Computed values

[the study of a defect in HSE06 (with r2SCAN+rVV10's lattice and size correction)] BiMg₂HgAl₅Te₉ (P1), bromine atom occupying a tellurium lattice site: Br donor level below the conduction band minimum (HSE06) = 0.93 eV, defect acceptor ionization energy E_A − E_V calculated with HSE06 = 1.45 eV, deepest defect level from the nearest band edge (HSE06) = 0.93 eV
[the study of a defect in HSE06 (with r2SCAN+rVV10's lattice and size correction)] BiMg₃Al₅Te₉ (P1), bromine atom occupying a tellurium lattice site: Br donor level below the conduction band minimum (HSE06) = 0.62 eV, defect acceptor ionization energy E_A − E_V calculated with HSE06 = 1.94 eV, deepest defect level from the nearest band edge (HSE06) = 0.62 eV
[the study of a defect in HSE06 (with r2SCAN+rVV10's lattice and size correction)] La3YTe6 (R3), Br on Te's site: Br donor level below the conduction band minimum (HSE06) = 0.09 eV, deepest defect level from the nearest band edge (HSE06) = 0.09 eV
[a hydrogen-like model (on r2SCAN+rVV10's band mass)] LuAcS₃ (Pnma), bromine atom occupying a sulfur lattice site (remark: a hydrogen-like estimate): Br donor level below the conduction band minimum (HSE06) = 0.04 eV, deepest defect level from the nearest band edge (HSE06) = 0.04 eV